Simulation summary

Crystal & Symmetry & System & Method & Remark & Result \\
\hline
MgTiIrAl & No. 216 & under biaxial strain of +1.6% in the (001) plane & GGA-PBEsol & - & volume 15.0 Å³/atom \\
LiAgGa$_{2}$S$_{4}$ & No. 121 & under biaxial strain of +1.2% in the (001) plane & HISS & without LO-TO splitting & highest zone-center phonon 391 cm-1 \\
Cl & No. 14 & - & MS-PBEl & - & theoretical band gap 2.53 eV \\
AuBiS$_{2}$ & No. 166 & under biaxial strain of +0.75% in the (0001) plane & N12 & - & lowest optical phonon at the zone centre (negative if imaginary) 37.63 cm⁻¹; mean electronic relative permittivity 8.758; long-wavelength refractive index (mean over directions) 2.959 \\
Nb3Ru4Cu & I4/mmm & - & MACE-MPA-0 (machine-learned potential) & without LO-TO splitting & highest zone-center phonon 234 cm-1 \\
ordered Ba$_{0.5}$Ca$_{0.5}$Eu$_{2}$ & No. 123 & - & GGA-PBEsol & - & density of states within about 0.2 eV of the Fermi level 1.739 states/eV per atom; spin polarisation near the Fermi level 39.94 %; shear modulus (Hill average) 8.89 GPa; Young's modulus (Hill average) 22.15 GPa; elastic constant C11 29.37 GPa; elastic constant C12 0.09 GPa \\
NbW2Ir3 & P4/mmm & - & PET-OMat-S (machine-learned potential) & - & volume 15.5 Å³/atom \\
LiScPtSn & No. 216 & - & GGA-PBEsol & - & hole mass (harmonic mean over directions) 0.352 m_e; shear modulus (Hill average) 64.17 GPa; Young's modulus (Hill average) 162.8 GPa; elastic constant C11 164.9 GPa; elastic constant C12 93.72 GPa \\